Computed values

[r²SCAN+rVV10] Tl2MnGaSe4 (I-4): electrons per atom (filled shells, Tl 6s) = 1.9, band centre from the valence band top (filled shells, Tl 6s) = -4.29 eV, electrons per atom (filled shells, Tl 6p) = 1.0, electrons per atom (filled shells, Mn 3d) = 5.3, band centre from the valence band top (filled shells, Mn 3d) = -2.97 eV, electrons per atom (filled shells, Ga 4s) = 1.0
[r²SCAN] triiron silicide (Fm-3m): log moment slope with log volume = 1.13, hydrostatic bulk modulus = 184 GPa
[r²SCAN+rVV10 shifted to the HSE06 gap] potassium thallium gallium bromide (K3Tl2GaBr6) (C2/m): refractive index at long wavelengths = 1.90, electronic permittivity = 3.61, refractive index at 589 nm = 1.96, birefringence at long wavelengths = 0.004, birefringence at 589 nm = 0.005, Abbe number = 20
[r²SCAN] RhPd5 intermetallic (P4/mmm): net magnetic moment = 0.57 μB/atom